Simulation summary

formula  experimental value  method  remark  result
GaAs/ZnSe on Ge(110)  the interface of GaAs with ZnSe: conduction band offset = 0.05 eV (in size, crystalline ZnSe on GaAs(100), photoemission)  HSE06+SOC  this method failed a lab check: barrier for electrons  conduction band discontinuity ΔEc (positive if higher in ZnSe) 0.057 eV
arsenic in silver at 400 K  -  DFT-r2SCAN  -  grain boundary segregation free energy -0.259 eV; GB segregation energy at the energetically preferred site -0.535 eV; change in crystal volume due to one solute atom 1.895 Å^3
AlInAs2(100) [P-4m2] [zincblende (110)] on top of CuI(110) [F-43m]  -  r2SCAN+rVV10  not checked against measurements  valence band discontinuity ΔEv (positive if higher in AlInAs2) -0.35 eV; conduction band discontinuity ΔEc (positive if higher in AlInAs2) -0.76 eV
Sc2O2S(0001) [P63/mmc] with a Ba2BiSbO6(0001) [R-3] overlayer  -  r2SCAN+rVV10  -  interfacial work of separation 0.62 J/m2; shortest distance across the interface 1.93 Å; interfacial dipole shift -1.45 eV
P-6m2 MoP(10-11) on I4/mcm Ba3TiS5(001)  -  r2SCAN+rVV10  -  shortest distance across the interface 2.42 Å; interfacial dipole shift 1.17 eV
CdZnTe2(100) [P-4m2] [zincblende (110)] with a Zn2SnO4(100) [Imma] [spinel (110)] overlayer  -  r2SCAN+rVV10  -  interfacial work of separation 0.88 J/m2; shortest distance across the interface 1.93 Å; interfacial dipole shift -0.17 eV
Fm-3m Na2O(111) on P63mc MgTe(10-10)  -  r2SCAN+rVV10 with HSE06 band edges  -  valence band discontinuity ΔEv (positive if higher in Na2O) 0.90 eV; conduction band discontinuity ΔEc (positive if higher in Na2O) 1.38 eV
a-B2Si2O7/GaN  -  r2SCAN with hybrid band edges  a learned potential made the glass; this method failed a lab check: barrier for electrons  conduction band discontinuity ΔEc (positive if higher in B2Si2O7) 4.136 eV